Calculated properties

* Cd2Rb (No. 74), temperature: 100: self-consistent phonons (a learned potential corrected by r²SCAN, on DFT's structure as the potential relaxed it when warm) lowest static frequency in the superlattice at 100 K by SCPH in a potential corrected to r2SCAN 22 cm⁻¹, static frequency of the softest mode that doubles the cell at 100 K by SCPH in a potential corrected to r2SCAN 23 cm⁻¹, static frequency of the lowest optical mode at Γ at 100 K by SCPH in a potential corrected to r2SCAN 37 cm⁻¹, anharmonicity σ at 100 K by SCPH in a potential corrected to r2SCAN 0.24, volume at 100 K by SCPH in a potential corrected to r2SCAN 34.20 Å³ per atom, vibrational free energy at 100 K by SCPH in a potential corrected to r2SCAN -2.8 meV per atom